Formula  Space group  System  Method  Remark  Result
B2 ScAg  Pm-3m  (001) top surface, current along [100], single crystal with fully diffuse surfaces  r2SCAN + a Boltzmann size-effect model  not checked against measurements; its bulk resistivity comes from a calculation that missed its lab check  resistivity at 295 K for a film thickness of 5 nm 24.4 μΩ-cm; resistivity at 295 K for a film thickness of 10 nm 21.8 μΩ-cm; resistivity at 295 K for a film thickness of 20 nm 20.4 μΩ-cm
TiSi2  Fddd, #70  freestanding 1.7-nm-thick (001)-oriented thin film, a < b < c, 8 atomic layers thick  r2SCAN  -  g(EF), electronic density of states per atom at the Fermi level 0.435 states/(eV atom)
InGaZnO4 in a low-density amorphous state at 5.53 g/cm³  -  O atom (bonded to 1 In and 2 Ga; 2.64 Å from the defect) at an O vacancy (charge 0; the missing O was bonded to 2 In and 1 Ga; nearest metals Ga at 1.8 Å, In at 1.8 Å, In at 2.7 Å, Ga at 2.9 Å and Zn at 3.3 Å)  r2SCAN  such values missed their lab check; a learned potential made the glass  C_Q (e²qQ/h) of ¹⁷O 5.49 MHz; ηQ 0.10
LiIrIn2  Fm-3m, #225  crystal structure from r2SCAN  LAK  -  ballistic-limit conductance per cross-sectional area, current crossing the (001) plane 0.774 ×10¹⁵ S/m²; ballistic-limit conductance per cross-sectional area, current crossing the (110) plane 0.759 ×10¹⁵ S/m²; ballistic-limit conductance per cross-sectional area, current crossing the (111) plane 0.768 ×10¹⁵ S/m²
polar orthorhombic (Pca21) HfO2 with Ti on 6.25% of the cation sites  -  (001) film at -2% biaxial strain, one quasi-random Hf30Ti2O64 cell, uniform polarization reversal with oxygen crossing the cation planes, through Pbcm  r2SCAN+rVV10  not checked against measurements  activation barrier for ferroelectric switching 131.3 meV per formula unit; energy of the switched state relative to the initial state, with the dopant sites unchanged 0.1 meV per formula unit; Ps = ΔP/2 along the c axis 66.3 μC cm⁻²
amorphous In-Ga-Zn oxide (In:Ga:Zn = 3:2:1)  -  O atom (bonded to 2 In and 1 Ga; 3.47 Å from the defect) at interstitial H (charge -1; as a hydroxyl; nearest metals In at 2.6 Å, In at 2.7 Å, In at 2.9 Å, In at 2.9 Å and Ga at 3.2 Å)  LAK on r2SCAN geometries  such values missed their lab check; a learned potential made the glass; it may ionize in a larger cell; metals trap two of the electrons, and in HSE06 such forms are almost never as stable as charge +1; the sign means little, as η is near 1  C_Q (e²qQ/h) of ¹⁷O 4.34 MHz
bilayer of α-In2Se3-type In2S3 (fourfold side down) sliding from AbBcA BcCaB to AbBcA CaAbC stacking  -  site order: bottom to top, uppercase = anion  rev-vdW-DF2  not checked against measurements; rough, as the gap is nearly or fully closed; a layer's own planes slip at some shifts, so it may keep its form only by symmetry; sensitive to the choice of valence shells; a change to the β form may be easier than sliding  sliding barrier (out of AbBcA BcCaB stacking) 23.49 meV per unit cell; sliding barrier per area (out of AbBcA BcCaB stacking) 1.792 meV/Å²; sliding barrier (out of AbBcA CaAbC stacking) 18.49 meV per unit cell
bare Cu(111) slab  -  reaction HfCp(NMe2)3 → C11H22HfN3* + H* (by C-H scission; HfCp(NMe2)3 = (cyclopentadienyl)tris(dimethylamido)hafnium) at a full inhibitor layer of pivalic acid (bound by tBuCOOH → C5H9O2* + ½ H2; 3.4 per nm²), surface cell area 1.48 nm², p = 10 Pa  transition-state theory on r2SCAN+rVV10  not checked against measurements; an unconfirmed saddle; the inhibitors move aside, over an unknown barrier; with estimated vibrations  Arrhenius activation energy for reaction from the adsorbed state (250 °C) 1.35 eV; log10 of the pre-exponential factor for the reaction from the adsorbed state in s⁻¹ at 250 °C 12.7; log10 k_fwd (k_fwd in s⁻¹, adsorbed reactant) at 250 °C -0.3; log10 of the reactive sticking probability at 250 °C -14.5